Simulation summary

Crystal  System  Theory  Remark  Result
acid dissociation [VOF2(H2O)3]⁺ ⇌ [VOF2(OH)(H2O)2] + H⁺ in water  -  ωB97M-V/C-PCM//B3LYP-D4 with no outer waters and a literature proton hydration energy  the same calculation in ωB97M-V/SMD missed its lab check  acidity constant pK_a at 25 °C -16.6
the aqueous equilibrium [Cu(HO2)(H2O)4]⁺ ⇌ [Cu(HO2)(OH)(H2O)3] + H⁺  ligand, in any protonation state: peroxide  ωB97M-V/C-PCM//B3LYP-D4 with no outer waters and a literature proton hydration energy  the same calculation in ωB97M-V/SMD missed its lab check  acidity constant pK_a at 25 °C 6.8
[Y(OH)(H2O)7]²⁺ = [Y(OH)2(H2O)5]⁺ + H2O + H⁺ (aqueous)  -  r²SCAN-D4/SMD//B3LYP-D4 with 12 explicit outer waters  the same calculation in ωB97M-V/SMD missed its lab check; the method's mean absolute error on like measurements is 2.6 log units  acidity constant pK_a at 25 °C 7.0
the aqueous equilibrium [Ru(NH3)(H2O)5]²⁺ ⇌ [Ru(NH3)(OH)(H2O)4]⁺ + H⁺  -  r²SCAN-D4/SMD//B3LYP-D4 with no outer waters and a literature proton hydration energy  the same calculation in ωB97M-V/SMD missed its lab check; the method's mean absolute error on like measurements is 4.0 log units  acidity constant pK_a at 25 °C 10.3
acid–base equilibrium [Ru(C3H4N2)(H2O)5]²⁺ ⇌ H⁺ + [Ru(C3H4N2)(OH)(H2O)4]⁺ in aqueous medium  ligand, in any protonation state: pyrazole  ωB97M-V/SMD//B3LYP-D4 with no outer waters and a literature proton hydration energy  this method missed its lab check; the method's mean absolute error on like measurements is 4.1 log units  acidity constant pK_a at 25 °C 8.4; standard reaction Gibbs energy at 25 °C 48.2 kJ/mol
acid dissociation [Co(NO3)(H2O)5]⁺ ⇌ [Co(NO3)(OH)(H2O)4] + H⁺ in water  ligand, in any protonation state: nitrate  PBE0-D3(BJ)/SMD//B3LYP-D4 with no outer waters and a literature proton hydration energy  the same calculation in ωB97M-V/SMD missed its lab check; the method's mean absolute error on like measurements is 4.1 log units  acidity constant pK_a at 25 °C 11.8
acid dissociation [Pt(OH)3(H2O)3]⁺ ⇌ [Pt(OH)4(H2O)2] + H⁺ in water  -  PBE0-D3(BJ)/SMD//B3LYP-D4 with 12 explicit outer waters  the same calculation in ωB97M-V/SMD missed its lab check; the method's mean absolute error on like measurements is 2.2 log units  acidity constant pK_a at 25 °C 3.7
dissociation of [WO2F2(OH)(H2O)]⁻ into [WO2F2(OH)2]²⁻ and H⁺ in water  -  r²SCAN-D4/SMD//B3LYP-D4 with 12 explicit outer waters  the same calculation in ωB97M-V/SMD missed its lab check; the method's mean absolute error on like measurements is 2.6 log units; a structure keeps a stray imaginary mode  acidity constant pK_a at 25 °C 5.0